Simulation summary

According to r²SCAN-D4//ωB97X-D3(BJ), gaseous Fe(CO)2 (name: dicarbonyliron) (remark: not checked against measurements) has a vertical ionization potential of 6.66 eV.